* PdNb2Ti [P4mm]: r²SCAN magnitude of C_Q(Pd) 137 MHz, highest NQR transition frequency for Pd 41.2 MHz
* TaTi3Te8 [R-3m]: r²SCAN+rVV10 magnitude of C_Q(Ta) 1297 MHz, highest NQR transition frequency for Ta 278 MHz
* NbNaRb2OF5 [I4mm]: r²SCAN magnitude of C_Q(Na) 0.776 MHz, highest NQR transition frequency for Na 0.388 MHz, niobium electric field gradient (V_zz) -0.81 ×10²¹ V/m², Nb quadrupolar asymmetry parameter η_Q 0.00, magnitude of C_Q(Nb) 6.27 MHz, highest NQR transition frequency for Nb 1.05 MHz
* GaZnLa4N [Cmcm]: r²SCAN magnitude of C_Q(Ga) 16.6 MHz, highest NQR transition frequency for Ga 8.31 MHz, nitrogen electric field gradient (V_zz) 1.49 ×10²¹ V/m², N quadrupolar asymmetry parameter η_Q 0.00, magnitude of C_Q(N) 0.738 MHz, highest NQR transition frequency for N 0.554 MHz
* RuScSb [Pnma]: r²SCAN magnitude of C_Q(Ru) 77.7 MHz, highest NQR transition frequency for Ru 20.9 MHz, antimony electric field gradient (V_zz) 8.87 ×10²¹ V/m², Sb quadrupolar asymmetry parameter η_Q 0.10, magnitude of C_Q(Sb) 116 MHz, highest NQR transition frequency for Sb 34.9 MHz
* AuIrSr2N [P4/mmm]: r²SCAN magnitude of C_Q(N) 2.06 MHz, highest NQR transition frequency for N 1.55 MHz
* TaScC2 [R-3m]: r²SCAN magnitude of C_Q(Ta) 542 MHz, highest NQR transition frequency for Ta 116 MHz, carbon electric field gradient (V_zz) -0.02 ×10²¹ V/m²
* SrRu2B2 [I4/mmm]: r²SCAN magnitude of C_Q(Ru) 187 MHz, highest NQR transition frequency for Ru 56.1 MHz, boron electric field gradient (V_zz) 1.82 ×10²¹ V/m², B quadrupolar asymmetry parameter η_Q 0.00, magnitude of C_Q(B) 1.79 MHz, highest NQR transition frequency for B 0.894 MHz
* CsInNpSe3 [P21/m]: r²SCAN+rVV10 magnitude of C_Q(In) 133 MHz, highest NQR transition frequency for In 21.9 MHz
* TlSe-type In0.5Ga0.5Se [I4/mcm]: r²SCAN+rVV10 magnitude of C_Q(Ga) 1.11 MHz, highest NQR transition frequency for Ga 0.556 MHz, selenium electric field gradient (V_zz) -12.0 ×10²¹ V/m², Se quadrupolar asymmetry parameter η_Q 0.04
* TcCa4N5 [I4]: r²SCAN magnitude of C_Q(Tc) 63.5 MHz, highest NQR transition frequency for Tc 10.6 MHz
* Zn4Pt3MgLa2 [P-4m2]: r²SCAN magnitude of C_Q(Mg) 0.466 MHz, highest NQR transition frequency for Mg 0.140 MHz